| Crystal | Space group | Method | Remark | Volume [Å³ per atom] |
|---|---|---|---|---|
| PdInPb | Ima2 | PBEsol | - | 21.3 |
| La₃Al₂Ga₂ | No. 71 | r²SCAN+SOC | - | 27.3 |
| Si₃GeC₆ | No. 8 | r²SCAN | - | 9.9 |
| Cu2InAlTe4 | I-42m | PET-OMAD-S (machine-learned potential) | - | 28.3 |
| TaCr₅ | No. 65 | PBEsol | - | 12.3 |
| CeAu₄Zn₂ | No. 139 | MS-PBEl | doubtful: the cell isn't fully relaxed | 18.2 |
| Mg3Cd2HgTe6 | Cm | PET-OMat-S+D3(BJ) (machine-learned potential) | - | 33.9 |
| BaCuSn | No. 12 | PBEsol | - | 28.3 |